First-principles data

(2×1)-reconstructed Si(100) surface with one H per dimer atom, of which 1.7 per nm² are then replaced with Cl, recoil ejection of Cl from the surface, outermost Cl atom with 1 Cl-Si bond to the surface, recoil along the outward surface normal, 1.18 nm² cell, 0 K; HSE06 on r²SCAN geometries (remark: the same calculation in r2SCAN missed its lab check on differences between elements' cohesive energies); single-point removal energy of neutral Cl with no geometry optimization: 4.15 eV